First-principles data

r2SCAN gives MgPd3Zn2 (P4/mmm) an elastic constant (C11) of 211 GPa, an elastic constant (C12) of 83.7 GPa, an elastic constant (C13) of 117 GPa, an elastic constant (C33) of 167 GPa, an elastic constant (C44) of 79.3 GPa and an elastic constant (C66) of 54.8 GPa.
r2SCAN predicts that La8Sn5Te (I-4) has an elastic constant (C16) of 0.2 GPa.
r2SCAN gives La2MgRh4As3 (P-4m2) an elastic constant (C11) of 195 GPa, an elastic constant (C12) of 84.1 GPa, an elastic constant (C13) of 120 GPa, an elastic constant (C33) of 142 GPa, an elastic constant (C44) of 56.7 GPa and an elastic constant (C66) of 61.7 GPa.
r2SCAN predicts that magnesium sulfate (Cmcm) has an elastic constant (C11) of 233 GPa, an elastic constant (C12) of 53.9 GPa, an elastic constant (C13) of 48.9 GPa, an elastic constant (C22) of 141 GPa, an elastic constant (C23) of 28.2 GPa and an elastic constant (C33) of 105 GPa.
r2SCAN predicts that ZrTiTe (Pnma) has an elastic constant (C44) of 70.7 GPa, an elastic constant (C55) of 43.4 GPa and an elastic constant (C66) of 93.8 GPa.
r2SCAN+rVV10 gives C9H10N4O (P-1) an elastic constant (C24) of 0.6 GPa, an elastic constant (C25) of -1.4 GPa, an elastic constant (C26) of -2.4 GPa, an elastic constant (C34) of 2.4 GPa, an elastic constant (C35) of -12.0 GPa and an elastic constant (C36) of -4.2 GPa.
r2SCAN gives BaHf4(PO4)6 (R-3) an elastic constant (C11) of 103 GPa, an elastic constant (C12) of 12.6 GPa, an elastic constant (C13) of 55.8 GPa, an elastic constant (C33) of 162 GPa, an elastic constant (C44) of 73.0 GPa and an elastic constant (C14) of -14.6 GPa.
r2SCAN+rVV10 predicts that C14H12O5S (P-1) has an elastic constant (C44) of 3.0 GPa, an elastic constant (C55) of 3.3 GPa, an elastic constant (C66) of 2.9 GPa, an elastic constant (C14) of 0.3 GPa, an elastic constant (C15) of -0.2 GPa and an elastic constant (C16) of -2.7 GPa.